Calculated properties

DFT-r2SCAN predicts that VP (space group I41md) has an energy per atom referenced to the NiAs-type structure of -0.450 meV/atom.